Simulation summary

formula  symmetry  case  method  remark  result
mitrofanovite Pt₃Te₄  -  Ga at the Pt position (Ga_Pt) (next to 3 Pt and 3 Te), 1 in 12  DFT-PBEsol  -  substitution energy E_sub 0.71 eV
rhombohedral Sc₄Ru₂PdGa  R3̄m  -  PET-OMAD-S (machine-learned potential)  -  wavenumber of the lowest-lying optical phonon at the Brillouin zone centre (negative if imaginary) 87.61 cm-1
Ni₄ZnO₅  -  (001) thin film, about 7 Å thick ({110} on the underlying cubic axes), with Fe for the outermost Ni  hybrid DFT (HSE06)  -  maximum site-projected spin moment 3.475 Bohr magnetons
orthorhombic KU₂Se₆  Immm  -  PBEsol+SOC  -  density of states N(E) averaged over approximately EF ± 0.4 eV 1.212 states/eV per atom; maximum site-projected spin moment 1.391 Bohr magnetons; maximum absolute local orbital moment 1.850 Bohr magnetons
orthorhombic Sc₄CP₂(0 1 0) surface  Pbam  5.2 Å film  vdW-DF3-opt2  -  vacuum work function 3.39 eV
tetragonal AuGa₂  I4/mmm  Cd at the Ga position (Cd_Ga), under -1% of biaxial strain in the (001) plane, 1 in 16  DFT-PBEsol  -  substitution energy E_sub 0.38 eV
Sb4S2SeTe3  Cm  sheet, 3 layers  rVV10  doubtful  vacuum work function 6.12 eV
monoclinic Ca₃Pd₇Ag₂  C2/m  neutral Pd on the Ca site (Pd_Ca) (16-fold site), 36-atom cell  rev-vdW-DF2  -  density of states N(E) averaged over approximately EF ± 0.4 eV 0.536 states/eV per atom
orthorhombic CsRbTe₃  Cmc2₁  -  MGGAC  -  me* 0.44 mₑ
orthorhombic Cs₄AuBr₃  Cmmm  neutral interstitial Cs (Csᵢ), 32-atom cell  hybrid DFT (HSE06)  -  maximum host-atom displacement 0.677 Å
tetragonal La₂Sc₂Sb₂P(1 0 0) surface  I4/mmm  12.0 Å film  hybrid DFT (HSE06)  doubtful: it includes the strain energy of another functional's geometry  surface energy per unit area 0.77 J/m^2
orthorhombic MgRhSi₂(0 1 0) surface  Cmcm  13.4 Å film  DFT (r2SCAN)  -  calculated band gap 0.00 eV